Calculated properties

[HSE06] Co2Ni3Cu (space group P4/mmm): D(E) averaged from about 0.4 eV below to about 0.4 eV above EF = 0.479 states/eV per atom, spin polarization near EF = -56.52 %, largest single-site spin moment (m_max) = 2.171 μ_B
[r2SCAN] ordered Cd0.5Mg0.5S0.75Se0.25 (space group Pmm2), P = 2 GPa: min. optical phonon freq. at Γ (imag. as negative) = 44.13 cm-1, ε∞ (isotropic average) = 4.696, n∞ (orientational average) = 2.167